DFT results

The (101) surface of C16 Zr2Fe (8.3 Å film) was studied in SevenNet-0 (machine-learned potential), where its surface energy per unit area equals 1.6 J m-2.
The (11-20) surface of As2 Ga3 P1 (space group P3m1) (9.9 Å film) was studied in PET-OMat-S (machine-learned potential), where its surface energy per unit area equals 0.6 J m-2.
The (100) surface of Si2 Ti1 Zr1 (space group Pmn2_1) (5.6 Å film) was studied in SevenNet-l3i5 (machine-learned potential), where its surface energy per unit area equals 1.8 J m-2.
Within PET-MAD-S 1.6 (machine-learned potential), the (11-20) surface of HfTiN2 (space group P-6m2) (4.5 Å film) is found to have a surface energy per unit area of 2.9 J m-2.